We ran PBE+D3(BJ) on ordered WS1.5Se0.5 (C2/m, #12) and found that its mean interlayer d-spacing is 6.177 Å.
We ran rev-vdW-DF2 on Ge1 Mn1 P2 Se6 (C2, #5) and found that its mean interlayer d-spacing is 6.705 Å.
We ran PBE+D3(BJ) on a 2D sheet of Cl3 Ga4 N3 (Cm, #8) (2 layers) (remark: doubtful) and found that its mean interlayer d-spacing is 7.193 Å.
When ordered W0.5Mo0.5S2 (C2/m, #12) is calculated with PBE+D3(BJ), the mean interlayer d-spacing is 6.049 Å.
When WMoS3Se (Pm) is calculated with PBE+D3(BJ), the mean interlayer d-spacing is 6.121 Å.
When Nb2 Se6 Ta1 (C2/m, #12) is calculated with PBE+D3(BJ), the mean interlayer d-spacing is 6.102 Å.
We ran PBE+D3(BJ) on Hf1 S1 Se1 (Cm, #8) and found that its mean interlayer d-spacing is 5.957 Å.
We ran PBE+D3(BJ) on HfSnS4 (C2/m) and found that its mean interlayer d-spacing is 5.802 Å.
We ran PBE+D3(BJ) on Pt1 S8 Sn1 Zr2 (C2/m, #12) and found that its mean interlayer d-spacing is 5.650 Å.
We ran PBE+D3(BJ) on ordered Sn0.5Si0.5STe (Pm, #6) and found that its mean interlayer d-spacing is 6.243 Å.
We ran r2SCAN+D3(BJ) on Hf1 Pt1 S2 Se2 (Pm, #6) and found that its mean interlayer d-spacing is 5.955 Å.
We ran r2SCAN+D3(BJ) on In2SeS (Pm) and found that its mean interlayer d-spacing is 8.307 Å.
When Pd1 S2 Se4 Ta2 (Cm, #8) is calculated with PBE+D3(BJ), the mean interlayer d-spacing is 5.942 Å.
We ran PBE+D3(BJ) on Pt1 S2 Se4 Sn2 (Cm, #8) and found that its mean interlayer d-spacing is 5.627 Å.
When Nb2 Pd1 S6 (C2/m, #12) is calculated with PBE+D3(BJ), the mean interlayer d-spacing is 5.674 Å.
We ran r2SCAN+D3(BJ) on I1 In1 Te1 (P21/c, #14) and found that its mean interlayer d-spacing is 6.986 Å.
We ran PBE+D3(BJ) on S2 Se2 Sn1 Zr1 (P2/m, #10) and found that its mean interlayer d-spacing is 5.851 Å.
When SnGeSe2 (P21/m) is calculated with rev-vdW-DF2, the mean interlayer d-spacing is 5.694 Å.
We ran PBE+D3(BJ) on W3S4Se2 (Cm) and found that its mean interlayer d-spacing is 6.178 Å.
We ran r2SCAN+D3(BJ) on ordered W0.5Mo0.5Se2 (Cm, #8) and found that its mean interlayer d-spacing is 6.507 Å.
When Mo4 Re1 S10 (Cm, #8) is calculated with PBE+D3(BJ), the mean interlayer d-spacing is 6.001 Å.